Simulation summary

| formula | case | functional | Bader charge of reacting N (TS) [e] | Bader charge of reacting Al (TS) [e] | Bader charge of reacting C (TS) [e] | Bader charge of reacting H (TS) [e] |
|---|---|---|---|---|---|---|
| bare AlN(000-1)-2×2 surface with Al adatoms | reaction C3H8(g) → CH(CH3)2* + H* (dissociative adsorption; CH(CH3)2 goes to the Al adatom and H to the N rest atom) at an adatom and the nearest rest atom (bare Al and bare N), 1.00 nm² cell | r2SCAN+rVV10 | -2.28 | 2.43 | -0.36 | 0.38 |